Calculations on a complex of a Zr-for-Al substitution and a C-for-N substitution in w-aluminum nitride (charge +1, spin 1/2, about C3v symmetry, nucleus: Al with 4 N at 1.89 to 1.90 Å, 2.87 Å from the atom with the most spin) with PBEsol on HSE06 geometries yield a ²⁷Al CQ of 1.79 MHz and an integrated spin magnetization in the atom's Voronoi volume of 0.001 electrons.
With HSE06, we obtain for a complex of a N-for-O substitution and a Ca-for-Al substitution in corundum (aluminum oxide) (charge -1, spin 1/2, about C1 symmetry, nucleus: Al with 5 O at 1.88 to 1.97 Å and 1 N at 1.96 Å, 1.96 Å from the atom with the most spin) a ²⁷Al CQ of -5.41 MHz, a quadrupolar asymmetry parameter ηQ of 0.34, an integrated spin magnetization in the atom's Voronoi volume of -0.002 electrons, an integrated s spin density inside the atomic PAW sphere of -0.002 electrons and a p-orbital spin population in the atom's PAW sphere of -0.004 electrons.
With r²SCAN on HSE06 geometries, we obtain for a complex of an O-site vacancy and an Al-for-La substitution in hexagonal lanthana (charge +1, spin 1/2, on the O site with 6 La at a mean 2.73 Å, about Cs symmetry, nucleus: Al with 4 O at 1.80 to 1.81 Å, part of the defect, 6.01 Å from the atom with the most spin) a ²⁷Al CQ of 7.88 MHz and an integrated spin magnetization in the atom's Voronoi volume of 0.005 electrons.
Calculations on a complex of a Fe-for-Ga substitution and an Al-for-Ga substitution in monoclinic gallium(III) oxide (charge +1, spin 2, on the Ga site with 6 O at a mean 2.00 Å and the Ga site with 6 O at a mean 2.00 Å, about C1 symmetry, nucleus: Al with 6 O at 1.87 to 1.99 Å, part of the defect, 3.07 Å from the atom with the most spin) with r²SCAN on HSE06 geometries (remark: the ground state is unsure) yield a ²⁷Al CQ of 4.97 MHz and an integrated spin magnetization in the atom's Voronoi volume of 0.003 electrons.